First-principles data

Compound, Case, Functional, Remark, Result
"TiN (100), bare", "reaction [C2H5S]* + Ru(EtCp)2 → EtCp* + [C2H5S]Ru(EtCp) (Ru(EtCp)2 = bis(ethylcyclopentadienyl)ruthenium) at a full inhibitor layer of diethyl disulfide (bound by Et2S2 → 2 C2H5S*; 2.8 per nm²), A = 1.78 nm², P = 10 Pa", transition-state theory on r²SCAN+rVV10, "not checked against measurements; from a constrained structure, not a true saddle; its electronic state is in doubt; the final products' energy is unknown; with estimated vibrations", "common logarithm of the net per-site reaction rate in s⁻¹ at 150 °C, competition from other reactions ignored -55.5; common logarithm of the net per-site reaction rate in s⁻¹ at 250 °C, competition from other reactions ignored -45.1; common logarithm of the net per-site reaction rate in s⁻¹ at 350 °C, competition from other reactions ignored -38.0"
α-cristobalite SiO2(101) slab terminated with chlorine at 4.9 atoms/nm², "reaction Mo(PhEt)2 → Mo(PhEt)* + PhEt (Mo(PhEt)2 = bis(ethylbenzene)molybdenum), A = 1.63 nm², P = 10 Pa", transition-state theory on rev-vdW-DF2//r²SCAN+rVV10, this method missed its lab check on sticking probabilities; a higher saddle may lie on the way; a lower path may exist; an upper limit, "common logarithm of the net per-site reaction rate in s⁻¹ at 150 °C, competition from other reactions ignored -25.6; common logarithm of the net per-site reaction rate in s⁻¹ at 250 °C, competition from other reactions ignored -20.9; common logarithm of the net per-site reaction rate in s⁻¹ at 350 °C, competition from other reactions ignored -17.6; common logarithm of the net per-site reaction rate in s⁻¹ at 450 °C, competition from other reactions ignored -15.2"
pristine W(110), "reaction SiH(NMe2)3 → Si(NMe2)3* + H* (SiH(NMe2)3 = tris(dimethylamino)silane) at a full inhibitor layer of aniline (bound by aniline → C6H6N* + ½ H2; 2.7 per nm²), less one molecule per cell,, A = 1.48 nm², P = 10 Pa", transition-state theory on r²SCAN+rVV10, not checked against measurements; assumes that the H is carried off; with estimated vibrations, "common logarithm of the net per-site reaction rate in s⁻¹ at 150 °C, competition from other reactions ignored 3.3; common logarithm of the net per-site reaction rate in s⁻¹ at 250 °C, competition from other reactions ignored 1.9; common logarithm of the net per-site reaction rate in s⁻¹ at 350 °C, competition from other reactions ignored 1.0"
hydroxylated monoclinic HfO2(-111) surface with 2.3 terminal and 2.3 bridging OH groups per nm², "reaction O-[C3H9Si]* + Ru(EtCp)2 → O-Ru(EtCp)* + [C3H9Si]EtCp (Ru(EtCp)2 = bis(ethylcyclopentadienyl)ruthenium) at a full inhibitor layer of (dimethylamino)trimethylsilane (bound by SiMe3(NMe2) + H* → SiC3H9* + C2H7N; 3.1 per nm²), less one molecule per cell,, A = 1.31 nm², P = 10 Pa", transition-state theory on HSE06-D3(BJ)//r²SCAN+rVV10, "not checked against measurements; from a constrained structure, not a true saddle; the final products' energy is unknown; the reference layer relaxed to a lower form; with estimated vibrations", "common logarithm of the net per-site reaction rate in s⁻¹ at 150 °C, competition from other reactions ignored -48.4; common logarithm of the net per-site reaction rate in s⁻¹ at 250 °C, competition from other reactions ignored -39.4; common logarithm of the net per-site reaction rate in s⁻¹ at 350 °C, competition from other reactions ignored -33.2"
pristine Cu(111), "reaction Ir(MeCp)(chd) → C12H14Ir* + H* (by C-H scission; Ir(MeCp)(chd) = (1,3-cyclohexadiene)(methylcyclopentadienyl)iridium) at a full inhibitor layer of aniline (bound by aniline → C6H6N* + ½ H2; 5.4 per nm²), less one molecule per cell,, A = 1.48 nm², P = 10 Pa", transition-state theory on r²SCAN+rVV10, not checked against measurements; assumes that the H is carried off; with estimated vibrations, "common logarithm of the net per-site reaction rate in s⁻¹ at 150 °C, competition from other reactions ignored -24.6; common logarithm of the net per-site reaction rate in s⁻¹ at 250 °C, competition from other reactions ignored -20.1; common logarithm of the net per-site reaction rate in s⁻¹ at 350 °C, competition from other reactions ignored -17.0"
pristine Ru(0001), "reaction [C3H5O]* + Ru(tmm)(CO)3 → [C3H5O]Ru(tmm)(CO)2* + CO (Ru(tmm)(CO)3 = tricarbonyl(trimethylenemethane)ruthenium) at a full inhibitor layer of acetone (bound by acetone → C3H5O* + ½ H2; 4.4 per nm²), less one molecule per cell,, A = 1.57 nm², P = 10 Pa", transition-state theory on rev-vdW-DF2//r²SCAN+rVV10, "not checked against measurements; a lower path may exist; a product has no bond to the surface, and might desorb; from a constrained structure, not a true saddle; the product can fall back, so it assumes a further step that takes 1 s; the top may be a constrained point on the way into the layer; with estimated vibrations", "common logarithm of the net per-site reaction rate in s⁻¹ at 150 °C, competition from other reactions ignored -12.2; common logarithm of the net per-site reaction rate in s⁻¹ at 250 °C, competition from other reactions ignored -12.4; common logarithm of the net per-site reaction rate in s⁻¹ at 350 °C, competition from other reactions ignored -10.7"
non-crystalline Si3N4 with 4.3 surface NH2 and 4.3 surface NH per square nanometer, "reaction N-H* + Ru(EtCp)(dmpd) → N-Ru(dmpd)* + EtCpH (Ru(EtCp)(dmpd) = (2,4-dimethylpentadienyl)(ethylcyclopentadienyl)ruthenium) at a full inhibitor layer of butanal (bound by butanal → C4H8O*; 0.9 per nm²), A = 1.16 nm², P = 10 Pa", transition-state theory on HSE06-D3(BJ)//r²SCAN+rVV10, not checked against measurements; crowded by its periodic images; its edge-sharing tetrahedra may be unusually reactive; one patch of a glass that a learned potential made; the slab has a lower form; with estimated vibrations, "common logarithm of the net per-site reaction rate in s⁻¹ at 150 °C, competition from other reactions ignored -18.4; common logarithm of the net per-site reaction rate in s⁻¹ at 250 °C, competition from other reactions ignored -14.2; common logarithm of the net per-site reaction rate in s⁻¹ at 350 °C, competition from other reactions ignored -11.8"